optB88-vdW//rev-vdW-DF2 predicts that adsorbed Al(C2H5)3 on CoAl(110) (mixed Al/Co termination, Cl precoverage 4.4 nm⁻²) (0.91 nm² cell) (remark: the same calculation in rev-vdW-DF2 missed its lab check on clean surfaces; the layer rearranges into a higher form than its reference, and a lower one may exist; an adsorbed state may be short-lived; it may split as it lands) has an E_ad (negative = bound) of -1.08 eV and an adsorption energy penalty vs. the clean surface (positive = weaker binding) of 0.60 eV.
ωB97M-V//r²SCAN+rVV10 predicts that SiMe3(NMe2) adsorbed on bare tetragonal SrTiO3(001), SrO-ended (coverage 0.83 per nm², intact) (remark: not checked against measurements; the real surface's reconstruction is left out) has an energy of adsorption, negative when adsorption is favorable of -1.09 eV.
r²SCAN+rVV10//rev-vdW-DF2 gives Ru(acac)2(CO)2 adsorbed on Ru(0001) precovered with 4.4 C2H5 per nm² (1.59 nm² cell, acac: acetylacetonate) (remark: the same calculation in rev-vdW-DF2 missed its lab check on clean surfaces; the layer rearranges into a higher form than its reference, and a lower one may exist; the search may have missed a lower arrangement of the layer) an E_ad (negative = bound) of -2.08 eV and an adsorption energy penalty vs. the clean surface (positive = weaker binding) of 1.62 eV.
optB88-vdW//rev-vdW-DF2 gives CH3OH on CO-precovered Ir(111) (7.8 CO/nm²) (1.03 nm² cell) (remark: the same calculation in rev-vdW-DF2 missed its lab check on clean surfaces; the layer rearranges into a higher form than its reference, and a lower one may exist) an E_ad (negative = bound) of -0.46 eV and an adsorption energy penalty vs. the clean surface (positive = weaker binding) of 0.26 eV.
rev-vdW-DF2 predicts that Rh(CH2CHCH2)3 adsorbed on Rh(211) precovered with 7.3 CO per nm² (1.78 nm² cell) (remark: this method missed its lab check on clean surfaces; an adsorbed state may be short-lived) has an E_ad (negative = bound) of -2.52 eV.
RPBE//rev-vdW-DF2 predicts that MoCl4 adsorbed on Mo(321) precovered with 5.4 Si per nm² (1.11 nm² cell) (remark: the same calculation in rev-vdW-DF2 missed its lab check on clean surfaces; it may split as it lands) has an E_ad (negative = bound) of -1.88 eV.
HSE06-D3//r²SCAN+rVV10 gives HCOOH adsorbate on a fluorinated m-ZrO2(-111) slab, 18.0 F atoms/nm² (coverage 0.75 per nm², intact) (remark: not checked against measurements; the surface is metastable, as it has a lower form; a bond of the surface opens) an energy of adsorption, negative when adsorption is favorable of -1.23 eV.
HSE06-D3//r²SCAN+rVV10 gives W(CO)6 adsorbate on Si(111) with a complete Si–Cl termination layer (coverage 0.87 per nm², intact) (remark: not checked against measurements) an energy of adsorption, negative when adsorption is favorable of -0.39 eV.